DFT results

formula	space group	case	functional	remark	result
amine-functionalized monoclinic HfO$_2$(001) bearing 3.8 bridging NH$_2$ and 3.8 bridging OH groups per square nanometer	-	surface Hf atom (bonded to 5 O, and to O of the adsorbate; 1.4 Å below the adsorbate-free surface's top heavy atom) beside reacted CoCp(CO)2 (turned into C7H7CoNO2 (with NH2 from the slab, on Hf)), coverage 0.95 × 10¹⁴ cm⁻²	PBEsol ΔSCF on r2SCAN+rVV10 geometries	its lab check passed, but had no case like this; the surface is metastable, as it has a lower form; its calibration, in a metal, may not carry over; other products may be lower; less sure, as electrons probably drifted into a level that the hole pulls down; less sure for a transition metal in a compound	E$_B$(Hf 4f7/2) (adsorbate-free surface E$_{vac}$ = 0, calibrated to one experimental line) 20.41 eV
amorphous Zn2SiO4	-	reaction Si-O + HCl → Si-Cl + H-O of one molecule with one Si-O bond, at one 1.61 Å bond picked as typical, with the attacked Si bonded to 4 O, and the leaving O to 1 Si and 2 Zn at angles of 108° and 143° to the bond, in the product	r2SCAN+rVV10	a learned potential made the glass; other bonds change too; the molecule falls apart with no barrier; the attacked bond doesn't fully break	Si–O distance (attacked atom to leaving atom) 1.68 angstrom; Si–Cl distance (attacked atom to the molecule's Cl) 2.72 angstrom; separation between the incoming molecule's Cl and the transferred H 3.68 angstrom; distance of the transferred hydrogen atom from the leaving oxygen atom 0.97 angstrom
monoclinic gallium oxide	-	calcium–hydrogen defect pair (Ca$_{\mathrm{Ga}}$–H$_{\mathrm{i}}$), gallium site having 6 oxygen neighbours, mean distance 2.00 Å, excess of spin-up over spin-down worth 1 μB at charge +1 and 0 μB at charge 0	r2SCAN	one charge would lose its carrier to a band; such energies were too low in their lab check	vertical transition energy for radiative electron capture, initial charge state +1 2.70 eV
(111)-oriented Si slab terminated with one H per top atom and then given 7.8 I-for-H substitutions per nm²	-	recoil ejection of SiI from the surface, SiI recoiling as a unit along the outward normal, bound to the surface by 3 Si–Si bonds, its Si initially 2.45 Å below the uppermost atom, 1.15 nm² supercell at 0 K	RPBE on r2SCAN geometries	the same calculation in r2SCAN missed its lab check on differences between elements' cohesive energies	single-point removal energy of neutral SiI with no geometry optimization 4.33 eV
heavily doped GaP (F-43m) with 3.12% substitution of P by Te ([Te] = 7.7×10²⁰ cm⁻³)	-	non-SOC calculation, ordered array of neutral impurities, host at its undoped r2SCAN lattice constants	TASK on r2SCAN geometries	the same calculation in HSE06 missed its lab check	calculated change in E$_g$ on adding as many electrons to the undoped host in jellium -0.023 eV
gas-phase reaction between Ta(N(CH$_3$)$_2$)5 and SiH$_2$Cl$_2$ that forms TaH(N(CH$_3$)$_2$)4 and SiHCl$_2$N(CH$_3$)$_2$	-	-	ωB97X-D3(BJ)	-	molar reaction entropy Δ$_r$S at T = 298 K and p = 1 bar 39.5 J/(mol K); vibrational zero-point term in Δ$_r$H -1.1 kJ mol⁻¹
Cs adatom on free-standing 1H-WS$_2$ monolayer with a WS_3 vacancy cut from the upper face, one W removed with three of its S neighbours	-	-	r2SCAN+rVV10	this method missed its lab check	E$_{bind}$ at the most favourable binding site, free-atom reference, positive when bound 3.16 eV; transition-state energy for penetration relative to the free atom 2.26 eV; adsorption energy at the most stable site relative to bulk Cs, negative if more stable than the bulk -2.39 eV; E$_{TS}$ for penetration vs. bulk Cs 3.03 eV; energy of the lowest-energy site referenced to the adatom on the pristine sheet -1.47 eV; saddle-point energy for permeation through the sheet, relative to an adatom on the pristine sheet 3.95 eV
wurtzite GaN	P63mc	K on Ga's site, charge 0, spin 1, about Cs symmetry, nucleus: Ga with 4 N at 1.93 to 1.94 Å, 1.94 Å from the atom with the most spin, mean of 2 alike	HSE06	the isotropic part lacks core polarization	⁶⁹Ga principal hyperfine coupling constant (smallest in magnitude) -45.8 MHz; gallium-69 hyperfine parameter along the principal axis of second-strongest coupling -46.5 MHz; ⁶⁹Ga principal hyperfine coupling constant (largest in magnitude) -47.7 MHz
the gas-phase abstraction Ir(acac)(CO)2 + F → Ir(CH3C(O)CHC(CH2)O)(CO)2 + HF	-	acac: acetylacetonate	PBE0-D3(BJ)//ωB97X-D3(BJ)	the same calculation in ωB97M-V missed its lab check on transition metals' reaction enthalpies	enthalpy of reaction at 298 K -170.2 kJ mol⁻¹
aqueous Si–Si hydrolysis of the silicon model cluster SiF$_3$–SiH$_2$OH	-	associative reaction in pure water with 3 more waters included explicitly	ωB97M-V/C-PCM//B3LYP-D4	this method missed its lab check	ΔG‡ at 25 °C (maximum rise in G from the reactants or any prior minimum) 88.2 kJ mol⁻¹; log₁₀(k$_{TST}$/s⁻¹) per bond (pure H₂O, 25 °C) -2.7
near-interface V_O–S defect in the a-Al$_2$O$_3$/β-Ga$_2$O$_3$($\bar{2}$01) stack	-	1.1 Å deep in a-Al$_2$O$_3$, measured from interface 1	TASK	one site in one model; the glass itself may hold the carrier; the passivant doesn't stay bonded at the defect; includes a wider rearrangement of the stack; the same calculation in HSE06 missed its lab check	(+4/+2) CTL referenced to the VBM of β-Ga$_2$O$_3$ 0.79 eV
clean Ta(110)	-	N atom (in C4H12NSi; bonded to 2 C and Si, and to Ta of the surface) of reacted SiMe2(NMe2)2 (split into C4H12NSi (on Ta), C2H5N (on Ta) and H (on Ta)), coverage 0.81 × 10¹⁴ cm⁻²	r2SCAN ΔSCF on r2SCAN+rVV10 geometries	its lab check passed, but had no case like this; other products may be lower	N 1s core-level binding energy relative to E$_F$ (calibrated against one experimental peak) 399.08 eV
a bilayer of WSSe (Se-W-S from the bottom) on WSSe (S-W-Se from the bottom) in AbA BcB stacking	-	at +4% biaxial strain, sites lettered from the bottom, anions in capitals	rev-vdW-DF2 with spin-orbit coupling	not checked against measurements	energy difference between the two topmost valence bands at K 68 meV; interlayer electrostatic potential difference (top minus bottom, averaged over each layer's atoms) -53.6 mV
gas-phase formation of RhH$_3$ and BH$_2$Cl from RhH$_2$Cl and BH$_3$ via ligand exchange	-	-	ωB97M-V//ωB97X-D3(BJ)	not checked against measurements	enthalpy of reaction at 298 K -61.8 kJ mol⁻¹; Δ$_r$G(100 °C, 1 bar) -61.7 kJ mol⁻¹; Δ$_r$G(200 °C, 1 bar) -61.5 kJ mol⁻¹; Δ$_r$G(300 °C, 1 bar) -61.3 kJ mol⁻¹; Δ$_r$G(400 °C, 1 bar) -61.1 kJ mol⁻¹
clean AlN(10$\bar{1}$0)	-	C atom (bonded to 3 F and C; one of 2 alike) of intact adsorbed hexafluoroacetylacetone (enol), coverage 1.08 × 10¹⁴ cm⁻²	r2SCAN on r2SCAN+rVV10 geometries	at best metastable, as a reacted form is lower	initial-state Bader charge of C (no core hole) 1.69 e; max–min spread in initial-state C 1s chemical shifts among like atoms 0.32 eV
ordered Hf$_{0.5}$Zr$_{0.5}$O$_2$	Pc, monoclinic	silicon–tantalum defect pair (Si$_{\mathrm{Hf}}$–Ta$_{\mathrm{Hf}}$), polar orthorhombic phase, Hf and Zr in alternate (001) planes, charge 0, spin 1/2, about C1 symmetry, nucleus: O with 1 Ta at 2.06 Å, 1 Hf at 2.12 Å and 1 Zr at 2.13 Å, 2.06 Å from the atom with the most spin	HSE06	this charge is never the stable one	¹⁷O HFC principal value A$_{ii}$ (lowest in magnitude) -2.18 MHz; oxygen-17 hyperfine interaction tensor eigenvalue with the middle absolute value 6.71 MHz; principal component of A(¹⁷O) with the largest absolute value 8.01 MHz; core-polarization contribution to the ¹⁷O isotropic hyperfine coupling constant 0.65 MHz
V_O + S near the interface of a-Al$_2$O$_3$ on a-InGaZnO$_4$	-	0.2 Å deep in a-InGaZnO$_4$, measured from interface 1	r2SCAN	one site in one model; the glass itself may hold the carrier; the passivant doesn't stay bonded at the defect; the defect moves or rebonds away from this site; includes a wider rearrangement of the stack; an unsure charge correction; its depth differs with its charge; the same calculation in HSE06 missed its lab check	+6/+4 CTL referenced to the VBM of amorphous InGaZnO$_4$ 1.10 eV
clean Mo(110)	-	band of the Si-C stretch of CH3 bonded to Si (one mode per cell) at the reacting site after the step SiHMe3 → SiMe3* + H*, supercell cross-section 1.1 nm²	PBEsol	the product may have lower forms	average interatomic distance in the bonds that stretch 1.897 angstrom
gas-phase reaction Ti(CH$_3$)Cl$_3$ + H$_2$O$_2$ → Ti(OOH)Cl$_3$ + CH$_4$	-	-	r2SCAN-D4//ωB97X-D3(BJ)	the same calculation in ωB97M-V missed its lab check on transition metals' reaction enthalpies	enthalpy of reaction at 298 K -184.0 kJ mol⁻¹
oxidation by CH3C(O)OOH(aq) of the Si-C bond of the Si(OSiH$_3$)(OH)$_2$-CH$_3$ cluster, a model of low-k organosilicate	-	1 M etchant, +3 explicit H2O, multi-step oxidation	r2SCAN-D4/SMD//B3LYP-D4	this method missed its lab check; the change with temperature is unreliable; B3LYP-D4 and ωB97M-V disagree, so the saddle may be misplaced	decadic logarithm of the Eyring–Polanyi rate per bond in s⁻¹ at 80 °C with etchant at 1 mol dm⁻³ -2.9
N vacancy near the SiO$_2$/Al$_{0.25}$Ga$_{0.75}$N interface, polar faces of Al$_{0.25}$Ga$_{0.75}$N	-	5.9 Å into the Al0.25Ga0.75N from interface 2, the N face, (000-1), of Al0.25Ga0.75N against SiO2, total charge +2, reaction: H in the N vacancy → the vacancy + H on a nearby anion	r2SCAN + transition-state theory with a kT/h prefactor	one path at one site in one model; not checked against measurements	log10(k$_f$/s⁻¹) with zero-point energy correction at 125 °C -16.9; log10(k$_f$/s⁻¹) with zero-point energy correction at 400 °C -4.5
the reaction cyclo[C(CH2CH3)CH2CH2CH2CH2]* → cyclo[C(CH2CH3)CH2CH2CH2CH]* + H* on Rh(100)	-	-	optB88-vdW//rev-vdW-DF2	the same calculation in rev-vdW-DF2 missed its lab check	E$_{TS}$ − E$_{IS}$, with the adsorbed reactant as initial state 0.13 eV
zincblende gallium phosphide	F$\bar{4}$3m, cubic	nitrogen–oxygen defect pair (N$_{\mathrm{P}}$–O$_{\mathrm{P}}$), charge 0, Cs symmetry, local vibrational mode: the 3rd highest of 5	HSE06 at r2SCAN's lattice	-	harmonic vibrational frequency (64-site supercell, single k-point) 473 cm⁻¹
amorphous Ga-Zn oxide (Ga:Zn = 5:1)	-	Ga atom (bonded to 4 O at 1.85 to 1.87 Å), defect-free, quenched sample 8	r2SCAN	such values missed their lab check; a learned potential made the glass	⁷¹Ga NMR quadrupolar coupling parameter C_Q 11.5 MHz; η (EFG) 0.79
interstitial F in amorphous InGaZnO4 of low density (5.24 g/cm³)	-	mean over sites	r2SCAN + transition-state theory	a learned potential made the glass; not checked against measurements; a lower hop is often missed; one hop doesn't show how mobile it is	log10 of the lowest-barrier hop rate per second, charge -1, F moving to another site, at 100 °C 0.3; log10 of the lowest-barrier hop rate per second, charge -1, F moving to another site, at 250 °C 3.8; log10 of the lowest-barrier hop rate per second, charge -1, F moving to another site, at 400 °C 5.8
ZrO$_2$(100) thin-film capacitor (tetragonal P42/nmc phase, Ru(0001) electrodes, short-circuited)	-	8 cation planes thick, clamped to the polar phase's lattice, pseudocubic indices, fourfold axis in the plane along the polar phase's long axis, hcp Ru strained to fit the film, abrupt single-domain model	PBEsol on r2SCAN+rVV10 geometries	not checked against measurements; the electrode is strained by up to 5.5%; the film's middle turned polar	OOP electric field magnitude in the film 1.2 MV/cm
O-deficient t-ZrO$_2$ (P42/nmc) with 1.56% of O sites vacant and uncompensated	-	epitaxially matched to polar-phase (001) at -2% in-plane biaxial strain, oriented to minimize its own energy, Zr$_{32}$O$_{63}$ cell	LDA	the same calculation in r2SCAN+rVV10 missed its lab check	total energy relative to the ferroelectric orthorhombic (Pca2_1) film -7.9 meV per formula unit
clean Cu(100)	-	reaction N2H4 → NHNH2* + H* (dissociative adsorption), periodic surface cell, 1.01 nm²	rev-vdW-DF2//r2SCAN+rVV10	r2SCAN+rVV10 missed its lab check on barriers	transition-state energy relative to the adsorbed state 1.06 eV; E$_{TS}$ − E(separated reactants) 0.08 eV; reverse activation barrier E$_a$(rev) 0.91 eV
originally bare ZrN(100) in which 9.5 N per nm² were replaced by 3 F apiece	-	removal of one surface atom as NF3(g), 0.84 nm^2 surface supercell	r2SCAN+rVV10	not checked against measurements; a rebuilt layer, which a real surface needn't reach; an upper bound; its electronic state is in doubt	removal energy at the easiest site found, with any ligands taken from the surface 18.13 eV
amorphous InGaO_x (In/Ga = 3/1)	-	O atom (bonded to 3 In and 1 Ga at 1.85 to 2.64 Å), melt-quench model no. 6, without defects	r2SCAN	such values missed their lab check; a learned potential made the glass	¹⁷O quadrupole coupling C_Q (eQV_zz/h) 2.99 MHz; η (EFG) 0.09
rutile SnO2	P42/mnm	Ga on Sn's site next to Ga on Sn's site, charge -1, spin 1/2, about Cs symmetry, nucleus: O with 2 Ga at 2.17 Å and 1 Sn at 2.18 Å, with the most spin	PBEsol on HSE06 geometries	-	¹⁷O hyperfine coupling (A$_{xx}$ + A$_{yy}$ + A$_{zz}$)/3 -21.5 MHz; anisotropic part b of the ¹⁷O hyperfine interaction (A∥ = a$_{iso}$ + 2b) -83.6 MHz; ¹⁷O quadrupolar coupling constant C$_Q$ -5.70 MHz; atomic spin population (Voronoi partitioning) 0.587 electrons
dimerized Ge(100)-(2×1) with one terminal Ge-F bond per dimer atom	-	etch step (*Ge)2(*GeF)GeF + Br2(g) → (*Ge)2GeBrF + *GeBrF (Br2 breaking the Ge-Ge dimer bond), supercell cross-section 1.28 nm²	RPBE//r2SCAN+rVV10	r2SCAN+rVV10 missed its lab check on barriers; a lower path may exist; a state is metallic, and so sensitive to the k-mesh; its electronic state is in doubt	intrinsic activation barrier (referenced to the adsorbed reactants) 0.88 eV; energy of the transition state with respect to the infinitely separated reactants 1.01 eV; backward barrier 2.69 eV; overall energy barrier (largest rise from any state to a later one) 1.01 eV